With LDA, we obtain for Zr₂Ni₂Sn (Cmmm) a density of states within about 0.2 eV of the Fermi level of 0.617 states/eV per atom.